monoclinic ordered Hf0.5Zr0.5O2(0 1 0) [P21/m, #11], 3.6 Å thick
functional: PBE
remark: doubtful: it includes the strain energy of another functional's geometry
surface energy: 0.9 J/m2

rutile chromium dioxide(1 0 0), 11.0 Å thick
functional: PBEsol
surface energy: 1.1 J/m2

orthorhombic ordered TaAs0.5P0.5(0 1 0) [Imm2, #44], 8.5 Å thick
functional: PBE
remark: doubtful: it includes the strain energy of another functional's geometry
surface energy: 2.7 J/m2

LiSbTe2 [P-421m], (100) surface, 11.0 Å film
functional: SevenNet-0 (machine-learned potential)
remark: doubtful: the cell's symmetry or starting geometry may have kept it from a lower structure
surface energy: 0.2 J/m2